First-principles data

m-hafnium oxide, complex of an O vacancy defect and Hf-site Zr (Vac_O–Zr_Hf), charge +1, spin 1/2, on the O site with 3 Hf at a mean 2.08 Å, about C1 symmetry, nucleus: Hf with 7 O at 2.05 to 2.25 Å, 3.4 Å from the atom with the most spin by HSE06 (remark: the isotropic part lacks core polarization) => ¹⁷⁷Hf principal hyperfine coupling constant (smallest in magnitude) 13.3 MHz, ¹⁷⁷Hf principal hyperfine coupling constant (middle by magnitude) 13.8 MHz, principal component of A(¹⁷⁷Hf) with the largest absolute value 14.7 MHz